Simulation summary

* a regular Ge-Ge bond with added NH near the interface of nitrided GeO2 on Ge(001), 1.1 Å into the Ge from interface 2: HISS (remark: one site in one model; shallow levels aren't counted; a lower structure may be missing; the defect moves or rebonds away from this site) stable charge q for EV ≤ EF ≤ EC of Ge 0.00 e